Simulation summary

| Crystal | Space group | Functional | G_VRH [GPa] | Modulus of elasticity (Hill average) [GPa] | Elastic constant C11 [GPa] | Elastic constant C12 [GPa] | Elastic constant C13 [GPa] | Elastic constant C33 [GPa] |
|---|---|---|---|---|---|---|---|---|
| AsRuZn | P4/nmm | MACE-MPA-0 (machine-learned potential) | 44.15 | 116.1 | 166.6 | 73.12 | 69.09 | 182.3 |